Calculated properties

Pt1 Te1 (#166); LDA; density of states within about 0.2 eV of the Fermi level: 0.469 states/eV per atom; mean Fermi velocity: 7.906 10⁵ m/s
Ag5 Sr1 (#216), at a pressure of 1.5 GPa; OFR2; density of states within about 0.2 eV of the Fermi level: 0.500 states/eV per atom
B2 Re1 Ti1 (#38); HSE06; density of states within about 0.2 eV of the Fermi level: 0.323 states/eV per atom; mean Fermi velocity: 5.944 10⁵ m/s; shear modulus (Hill average): 223.4 GPa; Young's modulus (Hill average): 543.6 GPa; Poisson's ratio (Hill average): 0.217; longitudinal speed of sound in a polycrystal: 7.560 km/s
K2TaRuO6 (Fm-3m); r2SCAN (remark: doubtful: the cells may be in different spin or electronic states, so their differences needn't come from the stated change); density of states within about 0.2 eV of the Fermi level: 0.173 states/eV per atom
Mo2 W1 (#2), biaxial ε_∥ = +3%, (010) plane; optB88-vdW; density of states within about 0.2 eV of the Fermi level: 0.622 states/eV per atom
Ir2 Nd1 (#227); HSE06; density of states within about 0.2 eV of the Fermi level: 1.002 states/eV per atom; spin polarisation near the Fermi level: 70.52 %; largest spin moment on one atom: 3.469 μB
Ru2 Si1 V1 (#225), at a pressure of 10 GPa; WC (remark: not the ground state); density of states within about 0.2 eV of the Fermi level: 0.774 states/eV per atom; mean Fermi velocity: 2.160 10⁵ m/s; spin polarisation near the Fermi level: 70.16 %; largest spin moment on one atom: 0.733 μB
Ag3 Ge1 (#221); WC; density of states within about 0.2 eV of the Fermi level: 0.315 states/eV per atom; mean Fermi velocity: 10.45 10⁵ m/s